Simulation summary

* α-cristobalite SiO2(101) with 4.9 single silanols per nm², band of the O-H stretch of hydrogen-bonded OH bonded to Si (the 3rd highest in wavenumber of 3 such; one mode per cell) at the reacting site after the step O-H* + Si(nPr)(OMe)3 → O-Si(nPr)(OMe)2* + MeOH, 1.6 nm² cell: DFT (PBEsol) (remark: the product may have lower forms) average length of the stretching bonds 1.006 Å
* interstitial H2 in an amorphous In–Ga–Zn oxide with atomic ratio In:Ga:Zn = 2:1:2, Fermi level at the conduction band minimum, against H2 gas: DD-PBE0 (remark: a learned potential made the glass; not checked against measurements) spread (1σ) in formation energy over sites adjacent to voids for H2 that stays intact at charge 0 0.11 eV
* Ru (P63/mmc), slip by 1/3[-12-10] on (10-10), under 2% compressive biaxial strain in the plane: RPBE on r2SCAN geometries (remark: not checked against measurements) unstable stacking energy, atoms relaxed only perpendicular to the fault plane 959 mJ/m²
* non-crystalline In–Ga–Zn oxide with [In]:[Ga]:[Zn] = 2:1:1, O atom (bonded to 1 In, 1 Ga and 1 Zn; 3.82 Å from the defect) at interstitial H (charge -1; as a hydroxyl; nearest metals In at 2.6 Å, Zn at 2.6 Å, In at 2.6 Å, In at 2.6 Å and Zn at 2.7 Å): HSE06 on r2SCAN geometries (remark: such values missed their lab check; a learned potential made the glass; it may ionize in a larger cell; metals trap two of the electrons, and in HSE06 such forms are almost never as stable as charge +1) NQCC C_Q for ¹⁷O 5.73 MHz
* Mn at the coincidence heterointerface of Rh(111) on Si-terminated 3C-SiC(111), one solute atom per 0.75 nm², matched at 4:3 surface cells, rotated by 30°, SiC strained by 0.7% and 0.7%: RPBE (remark: the same calculation in r2SCAN missed its lab check; an idealized interface, with no sites tried inside the SiC; the conductor would break within itself first; includes a transfer of charge that parted faces wouldn't have) change in Griffith work of interfacial separation per solute atom (Rice-Wang, negative if embrittling), solute on the SiC fracture surface 0.59 eV
* N(CH3)2 adsorbed on Al-terminated θ-CuAl2(001) precovered with 13.7 O per nm², 1.46 nm² cell: rev-vdW-DF2 (remark: the surface itself rearranges; the layer rearranges into a lower form than its reference; the layer has a lower arrangement that the search missed; may include a further rebuilding of the surface) net Bader charge of the adsorbate -0.80 e, work function shift upon adsorption -0.42 eV, maximum harmonic vibrational wavenumber of the adsorbate 3043 cm^-1
* amorphous InGaZnO4 of low density (5.53 g/cm³), O atom (bonded to 1 In and 2 Zn; 3.30 Å from the defect) at an O vacancy holding two H (charge +2; as one H on metal and a hydroxyl; the missing O was bonded to 4 In; nearest metals In at 2.3 Å, In at 2.3 Å, In at 2.3 Å, In at 2.6 Å and Ga at 3.6 Å): r2SCAN meta-GGA (remark: such values missed their lab check; a learned potential made the glass) NQCC C_Q for ¹⁷O 4.36 MHz, quadrupolar asymmetry 0.21
* bare (110) face of molybdenum, reaction [O]* + Mo(NMe2)4 → NMe2* + [O]Mo(NMe2)3 (Mo(NMe2)4 = tetrakis(dimethylamido)molybdenum) at a full inhibitor layer of acetic acid (bound by AcOH → C2H3O* + O* + ½ H2; 3.9 per nm²), 1.54 nm² cell, gas at 10 Pa: transition-state theory on rev-vdW-DF2//r2SCAN+rVV10 (remark: not checked against measurements; from a constrained structure, not a true saddle; the adsorbed precursor is ionized, so this holds only at about one per cell; the true top may be higher; with estimated vibrations) log10(k/s⁻¹) from the adsorbed state at 250 °C -7.3
* β-Si3N4(10-10) with surface densities of 4.5 nm⁻² for NH2 and 4.5 nm⁻² for NH, band of the bend of NH bonded to two Si (mixed with the antisymmetric Si-N stretch of NH bonded to two Si; 6 modes per cell), 1.3 nm² cell: DFT (PBEsol) (remark: not checked against measurements) I_IR per cell (E ⊥ surface) 2.0 km/mol
* elementary step CH2CO* + O* → CHCO* + OH* on Co(0001): optB88-vdW//rev-vdW-DF2 (remark: the same calculation in rev-vdW-DF2 missed its lab check) energy barrier measured from the isolated adsorbed reactants 1.11 eV
* Sc-doped t-ZrO2 (P42/nmc) with 6.25% cation substitution, 1.56% charge-compensating and 1.56% uncompensated O vacancies per O site, stress-free, one quasi-random Zr30Sc2O62 cell: r2SCAN+rVV10 (remark: this method missed its lab check) energy referenced to the polar Pca21 structure 5.1 meV per formula unit
* gas-phase reaction ReF6 + NH3 → ReF5(NH2) + HF: PBE0-D3(BJ) (remark: spin-orbit coupling is treated only roughly) absolute wavenumber of the transition state's imaginary normal mode 406 cm^-1, d(N-H) of the breaking bond in the transition state 1.392 Å, d(Re-F) of the breaking bond in the transition state 2.324 Å, length of the incipient F-H bond at the first-order saddle point 1.049 Å, length of the incipient Re-N bond at the first-order saddle point 2.031 Å
* dissociation of adsorbed C2H5 into CH3CH* and H* on Si-terminated CoSi2(111): rev-vdW-DF2 C–H distance in the transition state, breaking bond 1.73 Å, absolute value of the transition-state imaginary frequency, frozen slab 626 cm^-1, q_Bader(ads) at the TS -0.88 e, ZPE difference between transition state and initial state -0.14 eV
* pristine p(2×2)-reconstructed Si(100) with buckled dimers, Si atom (bonded to 3 Cl and Si) of intact adsorbed Si2Cl6, coverage 0.85 per nm²: r2SCAN+rVV10 (remark: at best metastable, as a reacted form is lower) Si-Cl bond length (min) 2.04 Å, maximum Si–Cl bond length 2.34 Å, d(Si–Si) 2.47 Å, height relative to the topmost heavy atom of the surface before adsorption 3.0 Å
* gas-phase reaction AlHMe2 + H2O → AlHMe(OH) + CH4: transition-state theory on ωB97M(2)//PBE0-D3(BJ) (remark: not checked against measurements; the reactants first form a complex; the barrier from the reactants' complex may be much higher) log10 of the rate per molecule in s⁻¹ at a co-reactant partial pressure of 100 Pa and 200 °C 2.9, log10 of the rate per molecule in s⁻¹ at a co-reactant partial pressure of 100 Pa and 300 °C 2.9, log10 of the rate per molecule in s⁻¹ at a co-reactant partial pressure of 100 Pa and 400 °C 2.8
* an O vacancy near the interface of Al2O3 on Al0.25Ga0.75N(0001), 3.2 Å into the amorphous Al2O3 from interface 2, the N face, (000-1), of Al0.25Ga0.75N against Al2O3, at a site bonded to 3 Al: HSE06 hybrid DFT (remark: one site in one model) integrated spin density in charge state 0 0.00 μ_B, d_min(Al–Al) across the vacancy, q = 0 3.13 Å
* single Ta atom on freestanding 1H-phase WS2 monolayer with both S atoms removed from each of two neighbouring columns: r2SCAN+rVV10 (remark: not checked against measurements; leaving the opening costs more) through-sheet diffusion barrier from where the atom lands 2.60 eV
* Ru in place of one Rh atom 2.2 Å below the Rh(111) surface: r2SCAN+rVV10 on rescaled rev-vdW-DF2 geometries (remark: the same calculation in rev-vdW-DF2 missed its lab check on pure metals; the slab may have a lower magnetic state) E_f(Ru_Rh) with respect to solid Ru and Rh -0.08 eV, segregation energy ΔE_seg referenced to a like site 4.3 Å beneath the surface (negative values favour this site) -0.11 eV
* gas-phase dissociative ionization e⁻ + AsH(iPr) → AsH + iPr⁺ + 2 e⁻: B2GP-PLYP-D3(BJ)//ωB97X-D3(BJ) (remark: not checked against measurements) thermochemical threshold at 0 K 9.60 eV
* zinc-blende gallium phosphide, vacancy on the gallium sublattice (VGa), charge -2, spin 1/2, about C3v symmetry, nucleus: Ga with 4 P at 2.36 to 2.39 Å, 2.36 Å from the atom with the most spin, mean of 3 alike: PBEsol on HSE06 geometries (remark: the isotropic part lacks core polarization) A_iso(⁶⁹Ga) -22.4 MHz, b(⁶⁹Ga) (axial hf term, A∥ = a + 2b) 2.40 MHz
* pair of bare Ru(0001) and, as its reference, amorphous Al2O3 with 7.2 OH/nm², initial uptake of (benzene)(1,3-cyclohexadiene)ruthenium with no inhibitor, precursor at 10 Pa: transition-state theory on r2SCAN+rVV10 (no better than guessing on published processes) (remark: this method missed its lab check on sticking probabilities; first steps on ideal surfaces, not a film's selectivity; one patch of a glass that a learned potential made; the limits are for a further step that takes 1 s or no time; the slab has a lower form; this approach missed its lab check on selectivity; uptake on Al2O3 may be too low; uptake on Ru(0001) may be too high) log10 uptake-rate ratio, Ru(0001) over Al2O3, at 150 °C (lower bound) 6.0, log10 uptake-rate ratio, Ru(0001) over Al2O3, at 250 °C (lower bound) 6.1, log10 uptake-rate ratio, Ru(0001) over Al2O3, at 350 °C (lower bound) 6.1, maximum log10 ratio of uptake rates, Ru(0001) over Al2O3, at 150 °C (upper bound) 10.2, maximum log10 ratio of uptake rates, Ru(0001) over Al2O3, at 250 °C (upper bound) 11.9, maximum log10 ratio of uptake rates, Ru(0001) over Al2O3, at 350 °C (upper bound) 13.1
* bare (110) face of tungsten, reaction Hf(NEtMe)4 → Hf(NEtMe)3* + NEtMe* (Hf(NEtMe)4 = tetrakis(ethylmethylamido)hafnium) at a full inhibitor layer of 3-hexyne (bound by hexyne → C6H9* + ½ H2; 3.4 per nm²), less one molecule per cell,, 1.48 nm² cell: optB88-vdW//r2SCAN+rVV10 (remark: not checked against measurements; from a constrained structure, not a true saddle) apparent activation energy relative to the separated reactants 4.07 eV, transition-state energy relative to the adsorbed state 5.30 eV, ΔE‡ shift of the TS level by the inhibitor (inhibited − uninhibited, best site on each) 6.75 eV
* gaseous ReO3(OMe), name: methoxotrioxorhenium: binary-encounter-Bethe (BEB) theory on Hartree-Fock orbitals with an ωB97M-V threshold (remark: not checked against measurements; Hartree-Fock's electronic state may differ from DFT's) maximum total electron-impact ionization cross section 11.0 Å², electron energy at the peak of the ionisation cross section 98 eV
* gaseous MoCl2(CO)⁻, quartet, anion of: carbonyldichloromolybdenum: PBE0-D3(BJ)//ωB97X-D3(BJ) electronic energy of the doublet relative to the quartet 0.24 eV
* wurtzite aluminum nitride (P63mc, hexagonal), boron incorporated on the nitrogen sublattice (BN), charge +4, B relaxed off the site, like an interstitial beside a vacancy, no free-carrier scattering, 1e20 defects/cm³: HSE06 (partly with r2SCAN force constants) + T-matrix and Boltzmann transport (remark: the same calculation in r2SCAN missed its lab check on dopants that give free carriers; the defect's scattering is probably a little low) mean phonon scattering rate at 2 THz due solely to defect-induced IFC changes 1.4 ns⁻¹, mean phonon scattering rate at 3 THz due solely to defect-induced IFC changes 8.0 ns⁻¹, mean phonon scattering rate at 4 THz due solely to defect-induced IFC changes 48 ns⁻¹, mean phonon scattering rate at 6 THz due solely to defect-induced IFC changes 230 ns⁻¹, mean phonon scattering rate at 8 THz due solely to defect-induced IFC changes 270 ns⁻¹, mean phonon scattering rate at 12 THz due solely to defect-induced IFC changes 270 ns⁻¹
* monoclinic HfO2 (P21/c), vacancy of O next to a vacancy of O, charge -1, spin 1/2, on the O site with 4 Hf at a mean 2.20 Å and the O site with 4 Hf at a mean 2.20 Å, about Ci symmetry, nucleus: Hf with 7 O at 2.02 to 2.25 Å, 3.91 Å from the atom with the most spin, mean of 2 alike: HSE06 hybrid DFT local spin population from Voronoi analysis 0.001 electrons, d-orbital spin population in the atom's PAW sphere 0.001 electrons
* the gas-phase dissociation P(NH2)2⁻ → P(NH2)⁻ + NH2: ωB97M-V//ωB97X-D3(BJ) (remark: not checked against measurements) D(0 K) 3.11 eV
* gaseous MoO2F, name: fluorodioxomolybdenum: PBE0-D3(BJ)//ωB97X-D3(BJ) (remark: not checked against measurements) vertical ionization energy 9.93 eV, adiabatic ionization energy (AIE) 9.60 eV, VEA 1.92 eV, electron affinity (adiabatic) 2.15 eV, anion vertical detachment energy 2.30 eV
* 3R-stacked bilayer MoSe2 (AbA BcB), at +2% biaxial strain, sites lettered from the bottom, anions in capitals: HSE06-D3(BJ) on r2SCAN+rVV10 geometries (remark: not checked against measurements) out-of-plane potential difference (top minus bottom, in vacuum) -53.2 mV
* the reaction CH2* → CH* + H* on Si-terminated hexagonal MoSi2(10-11): harmonic transition-state theory on optB88-vdW//rev-vdW-DF2 (remark: the same calculation in rev-vdW-DF2 missed its lab check on barriers) base-10 logarithm of the forward reaction rate constant in s⁻¹ at 200 °C 5.3, base-10 logarithm of the forward reaction rate constant in s⁻¹ at 300 °C 6.7, base-10 logarithm of the forward reaction rate constant in s⁻¹ at 400 °C 7.6, log10 of the site-normalized backward rate constant in s⁻¹ at unit coverages, 300 °C 7.4
* bare RuAl(110), Co atom (in C10H8Co; bonded to 10 C, and to Ru of the surface) of reacted CoCp2 (split into C10H8Co (on Ru) and 2 × H (on Ru)), coverage 1.00 per nm²: PBEsol ΔSCF on r2SCAN+rVV10 geometries (remark: not checked against measurements; other products may be lower; less sure for a transition metal in a compound) core-level Co 2p3/2 binding-energy shift (relative to Co bonded to 7 C in gaseous CoCp(CO)2, after adding the adsorbate-free surface's work function) -2.34 eV
* gas-phase dissociation CuCl(NCMe) → CuCl + MeCN, NCMe: acetonitrile: B2GP-PLYP-D3(BJ)//ωB97X-D3(BJ) (remark: not checked against measurements) BDE(0 K) 1.90 eV